First-principles data

* cubic TaC (Fm-3m), vacancy-mediated Os diffusion, substitutional on the Ta site, paired with V_Ta: RPBE on r²SCAN geometries (remark: not checked against measurements; activation energies built on it missed their lab check) E_m (3D) 4.51 eV, energy of the highest solute–vacancy exchange transition state above the lowest-energy solute–vacancy pair 3.01 eV
* cubic perovskite SrTiO3, Ag_Sr, each chemical potential set to the energy per atom of the pure element: rev-vdW-DF2 with HSE06 band edges (remark: not checked against measurements) formation energy (E_F = E_g/2) 6.92 eV, energetically most favorable charge state, Fermi level halfway between VBM and CBM -1 e
* Mo substituting for Cu at the Σ5 (310)[001] symmetric tilt grain boundary in θ-CuAl2, 1.1 solutes per nm² of boundary: LAK + Landauer transport (remark: the same calculation in r2SCAN missed its lab check on pure metals' clean boundaries; may include another fault beside the boundary; a lower, rearranged form isn't counted; may not be converged) change in specific resistance relative to the clean grain boundary 0.327 fΩ m², RA product 0.851 fΩ m², 1 − T̄ (T̄ = mean electron transmission probability) 43.6 %, Landauer conductance per unit area 0.5127 ×10¹⁵ S/m²
* conversion of adsorbed HCOOH to adsorbed CHOH plus adsorbed oxygen on Ru(10-15) covered beforehand by 0.6 p-cymene per nm², 1.69 nm² cell, cymene: p-cymene: rev-vdW-DF2 (remark: this method missed its lab check on clean surfaces' barriers; the barrier may be far too high, as the path may not begin at the reactant's lowest pose; the search may have missed a lower arrangement of the layer; the clean surface was searched harder than the layer; the clean surface's value is doubtful; the clean surface's cell may differ in width) E_TS(covered) − E_TS(clean), both relative to the gas phase 0.07 eV
* a-In–Ga–Zn–O with cation ratio In:Ga:Zn = 1:1:4, In atom (bonded to 6 O; 3.96 Å from the defect) at an O vacancy holding one H (charge -1; as H on metal; the missing O was bonded to 1 Ga and 2 Zn; nearest metals Zn at 1.4 Å, Ga at 1.8 Å, Zn at 2.0 Å, Zn at 3.4 Å and In at 3.6 Å): r²SCAN (remark: not checked against measurements; a learned potential made the glass; it may ionize in a larger cell; metals trap two of the electrons, and in HSE06 such forms are almost never as stable as charge +1; without the cell's charged background, about 0.2 eV higher per unit of positive charge; with the core hole its sign may differ) initial-state chemical shift of the In 1s binding energy from its mean in the defect-free film 0.24 eV, initial-state In 1s core-level shift (CLS) from the same atom's binding energy in the pristine structure -0.07 eV
* gaseous SnHEt, name: ethylhydridotin: G0W0@ωB97X-D3(BJ)//ωB97X-D3(BJ) (remark: not checked against measurements) ionisation energy of occupied level 2, counted from the highest, degenerate levels grouped 10.0 eV, ionisation energy of occupied level 3, counted from the highest, degenerate levels grouped 12.6 eV, ionisation energy of occupied level 4, counted from the highest, degenerate levels grouped 12.9 eV, ionisation energy of occupied level 5, counted from the highest, degenerate levels grouped 14.2 eV, ionisation energy of occupied level 6, counted from the highest, degenerate levels grouped 15.2 eV, ionisation energy of occupied level 7, counted from the highest, degenerate levels grouped 15.3 eV
* gaseous ZrClBr2, name: dibromochlorozirconium: G0W0@ωB97X-D3(BJ)//ωB97X-D3(BJ) (remark: not checked against measurements) ionisation energy of occupied level 1, counted from the highest, degenerate levels grouped 8.1 eV, ionisation energy of occupied level 2, counted from the highest, degenerate levels grouped 11.1 eV, ionisation energy of occupied level 3, counted from the highest, degenerate levels grouped 11.5 eV, ionisation energy of occupied level 4, counted from the highest, degenerate levels grouped 11.9 eV, ionisation energy of occupied level 5, counted from the highest, degenerate levels grouped 12.5 eV, ionisation energy of occupied level 6, counted from the highest, degenerate levels grouped 12.5 eV
* pristine anatase TiO2(101), C atom (bonded to O and Co; one of 2 alike) of intact adsorbed CoCp(CO)2, surface coverage 0.86 nm⁻²: HSE06 ΔSCF on r²SCAN+rVV10 geometries (remark: not checked against measurements; less sure, as electrons probably drifted into a level that the hole pulls down) core-level C 1s binding-energy shift (relative to C bonded to O and Co in gaseous CoCp(CO)2) -0.09 eV
* 4H-SiC (P63mc), Ga on Si's site next to Ti on Si's site, 4H polytype, charge 0, spin 1/2, on the hexagonal site of Si and the quasi-cubic site of Si, about Cs symmetry: HSE (remark: probably depends on the cell's size) integrated spin density summed over all C sites 0.94 electrons, integrated spin density summed over all Ga sites 0.03 electrons, integrated spin density summed over all Si sites 0.03 electrons, integrated spin density summed over all Ti sites 0.00 electrons
* β-Ga2O3, Mg_Ga–Si_Ga complex, charge +1, spin 1/2, on the Ga site with 4 O at a mean 1.84 Å and the Ga site with 6 O at a mean 2.00 Å, about C1 symmetry, nucleus: Mg with 6 O at 2.00 to 2.14 Å, part of the defect, 2.14 Å from the atom with the most spin: HSE (remark: the isotropic part lacks core polarization) A_iso(²⁵Mg) 1.73 MHz, axial component b of the ²⁵Mg hyperfine tensor (A_∥ = A_iso + 2b) -0.27 MHz
* Si transport along the symmetric Σ13 (431)[-111] tilt grain boundary in bcc Mo: RPBE (remark: the same calculation in r2SCAN missed its lab check) substitutional Si energy relative to the most stable Si site there 0.00 eV, excess energy of the Si_Mo–V_Mo defect complex over the most favorable Si state there 1.40 eV, ΔE of the Si interstitial or interstitialcy vs. the most stable Si configuration there 0.94 eV
* single Ta adatom on α-cristobalite SiO2(101) with 2.4 OSiMe3 and 2.4 OH per nm², before reaction with the surface: rev-vdW-DF2 (remark: the same calculation in r2SCAN+rVV10 missed its lab check; an atom lies within the surface; rests on an intact structure that is metastable against reacting with the surface) energy required to remove the adatom from the surface to vacuum as a free atom 0.66 eV
* β-Si3N4 (P63/m), Hf on Si's site next to a vacancy of N, on the N site with 3 Si neighbours at a mean 1.74 Å, net spin 0 μB at charge -1 and 1 μB at charge -2, in a metastable form at charge -1: HSE (remark: such values missed their lab check) ΔE_rel at q = -1, initial geometry q = -2 0.67 eV, Huang–Rhys factor in charge state -1, starting from the geometry of charge state -2 13, effective vibrational quantum ħΩ at charge -1 along the generalized coordinate Q between charge states -1 and -2 40 meV, ΔE_rel at q = -2, initial geometry q = -1 0.65 eV, Huang–Rhys factor in charge state -2, starting from the geometry of charge state -1 13, effective vibrational quantum ħΩ at charge -2 along the generalized coordinate Q between charge states -1 and -2 39 meV
* SiO2 on Si(001), Si dangling bond (backed by three Si, a centre of the Pb family) near the interface, 0.9 Å into the Si from interface 1, total charge 0, reaction: Si-Cl + H2O → Si-OH + HCl: HISS (remark: one path at one site in one model; the climb out of an intermediate well exceeds this barrier; more than one step, with one saddle converged; the products have a lower arrangement; not checked against measurements) reverse energy barrier 0.02 eV
* sapphire (Al2O3), Cl_O–F_O complex, charge -1, spin 1/2, about C1 symmetry, nucleus: Al with 5 O at 1.83 to 2.14 Å, 2.48 Å from the atom with the most spin: DD-PBE0 on HSE06 geometries (remark: this charge is never the stable one) quadrupole coupling constant C_Q(²⁷Al) -13.4 MHz, integrated spin magnetization in the atom's Voronoi volume 0.155 electrons
* isolated Mo(ads) on biaxially strained Al(111) (ε = −1.5%, compressive): GGA-PBEsol (remark: the same calculation in r2SCAN+rVV10 missed its lab check on metal adatoms; functionals disagree on its spin) adsorption energy referenced to the isolated gas-phase atom (negative if bound) -3.615 eV
* rutile GeO2, Sc_Ge, lowest-energy configuration for each charge state: HSE (remark: the supercell may bias an open shell's anisotropy; not checked against measurements) CTL (0/-1) referenced to the valence band edge, cell volume changed hydrostatically by -1.5% 0.229 eV, CTL (0/-1) referenced to the valence band edge, cell volume changed hydrostatically by +1.5% 0.260 eV, defect level E(0/-1) − E_v, (001) biaxial strain of -2% 0.231 eV, defect level E(0/-1) − E_v, (001) biaxial strain of +2% 0.281 eV, Fermi level above E_V at which the stable charge state changes between 0 and -1, at -1% strain under uniaxial stress along [100] 0.248 eV, Fermi level above E_V at which the stable charge state changes between 0 and -1, at +1% strain under uniaxial stress along [100] 0.254 eV
* monoclinic HfO2 (P21/c), Ca on Hf's site, charge -1, spin 1/2, about C1 symmetry, nucleus: Hf with 7 O at 2.05 to 2.24 Å, 3.84 Å from the atom with the most spin: PBEsol on HSE06 geometries (remark: this charge is never the stable one; the isotropic part lacks core polarization) isotropic hyperfine coupling constant of ¹⁷⁷Hf -3.64 MHz, axial part (A∥ − A_iso)/2 of the ¹⁷⁷Hf hyperfine tensor -0.06 MHz
* reaction Co(acac)3* → Co(CH3C(O)CHC(CH2)O)(acac)2* + H* on Si-terminated CoSi2(111) precovered with 6.1 H per nm², 1.49 nm² cell, acac: acetylacetonate: r²SCAN+rVV10//rev-vdW-DF2 (remark: the same calculation in rev-vdW-DF2 missed its lab check on clean surfaces' barriers; any barrier to entering the layer is left out) E_a,app (from the gas-phase reactant) -0.05 eV
* amorphous In-Zn-O with In:Zn = 1:2, O atom (bonded to 2 In and 2 Zn; 2.81 Å from the defect) at an O vacancy with one H 3.9 Å away (charge -1; as H on metal; the missing O was bonded to 1 In and 3 Zn; the metals nearest to the vacant site are In at 1.7 Å, Zn at 1.8 Å, In at 2.4 Å, In at 2.5 Å and Zn at 3.2 Å): LAK on r²SCAN geometries (remark: such values missed their lab check; a learned potential made the glass; it may ionize in a larger cell; metals trap two of the electrons, and in HSE06 such forms are almost never as stable as charge +1; includes a lasting rearrangement of the glass) ¹⁷O quadrupolar coupling constant C_Q 3.24 MHz
* wurtzite ZnO(10-10) fluorinated to 11.9 F/nm², Cl atom (bonded to 3 Zn of the surface) of reacted TiCl4 (split into Cl3Ti (on F, O and Zn) and Cl (on Zn)), surface coverage 0.75 nm⁻²: PBEsol ΔSCF on r²SCAN+rVV10 geometries (remark: not checked against measurements; the surface is metastable, as it has a lower form; other products may be lower) ΔBE(Cl 2p3/2) vs. Cl bonded to Ti in TiCl4(g) -0.16 eV
* C vacancy near the SiO2/4H-SiC(11-20) interface, 0.7 Å inside the 4H-SiC as measured from interface 1, site with 4 bonds to Si: HSE (remark: one site in one model; includes a wider rearrangement of the stack; this method missed its lab check) optical transition level for charge -1 → -2 above E_V of 4H-SiC 3.43 eV, Franck-Condon relaxation energy in charge state -2 after the vertical transition from -1 0.47 eV, optical transition level for charge -2 → -1 above E_V of 4H-SiC 2.31 eV, Franck-Condon relaxation energy in charge state -1 after the vertical transition from -2 0.65 eV, 1D configuration coordinate offset ΔQ, charge states -1/-2 2.2 amu^½ Å
* hexagonal TaSi2 (P6_222), vacancy-mediated Fe diffusion, substitutional on the Ta site, paired with V_Ta: PBEsol on r²SCAN geometries Fe magnetic moment at the saddle point 0 μB
* clean monoclinic ZrO2(-111) surface, Cl atom (bonded to Si) of intact adsorbed SiHCl3, surface coverage 0.75 nm⁻²: PBEsol ΔSCF on r²SCAN+rVV10 geometries (remark: its lab check passed, but had no case like this; at best metastable, as a reacted form is lower) BE(Cl 2p3/2) relative to E_vac of the surface prior to adsorption (single-line experimental calibration) 204.16 eV